First-principles data

HSE06 gives CuLiF2 in R-3m a formation energy per atom of -2.17 eV atom⁻¹.

r2SCAN gives Ni3Sn-type InNi3 (-1.6% uniaxial strain along [1-100]) a magnetic moment per atom of 0.21 μB/atom.